Simulation summary

formula  system  functional  remark  result
ZrO2 (polar orthorhombic Pca2₁) doped with Ba on 3.12% of the cation sublattice and charge-balanced by vacancies on 1.56% of O sites  fully relaxed, one Zr31BaO63 special quasirandom structure (SQS), single-domain, x_1 along the long axis and x_3 along P, with P referenced to fluorite  r2SCAN  not checked against measurements  elastic constant C11 333 GPa; elastic constant C22 349 GPa; elastic constant C33 356 GPa; elastic constant C23 116 GPa; elastic constant C13 97 GPa; elastic constant C12 123 GPa
polar orthorhombic (Pca21) ZrO2 with Si on 3.12% of the cation sites and uncompensated vacancies on 1.56% of the O sites  stress-free, one quasi-random Zr31SiO63 cell, single domain, axis 1 the long one and 3 along the polarization as counted from fluorite  LDA  not checked against measurements  elastic constant C11 384 GPa; elastic constant C22 386 GPa; elastic constant C33 357 GPa; elastic constant C23 135 GPa; elastic constant C13 127 GPa; elastic constant C12 163 GPa
wurtzite Al0.67Sc0.33N doped with 12.5% Lu on the cation sites  zero pressure, one Al26Sc16Lu6N48 SQS, single-domain state  PBEsol  not checked against measurements  elastic constant C11 266 GPa; elastic constant C12 153 GPa; elastic constant C13 133 GPa; elastic constant C33 150 GPa; elastic constant C44 100 GPa
wurtzite GaN co-doped with Mg (8.33% of cation sites) and Nb (4.17% of cation sites)  zero pressure, one Ga42Mg4Nb2N48 SQS, single-domain state  PBEsol  not checked against measurements  elastic constant C11 314 GPa; elastic constant C12 124 GPa; elastic constant C13 97 GPa; elastic constant C33 333 GPa; elastic constant C44 83 GPa